First-principles data

| crystal | symmetry | system | method | remark | common logarithm of the equilibrium pair formation constant at 100 °C (pairs over the product of unbound solutes, each normalised per host atom, at infinite dilution) | common logarithm of the equilibrium pair formation constant at 400 °C (pairs over the product of unbound solutes, each normalised per host atom, at infinite dilution) |
|---|---|---|---|---|---|---|
| Ru | P63/mmc | C-Cl pair (interstitial C and Cl off-centre on a vacant Ru site), 96-site supercell | r²SCAN | not checked against measurements; may include binding to the vacancy beside Cl; the interaction reaches far, so further shells and periodic images may matter; only an order of magnitude, with no vibrational entropy | 8.2 | 4.8 |
| Mo | No. 229 | complex of an interstitial O atom and a substitutional P_Mo defect, 108-atom host supercell | r²SCAN | not checked against measurements; the interaction reaches far, so further shells and periodic images may matter; only an order of magnitude, with no vibrational entropy | 10.7 | 6.2 |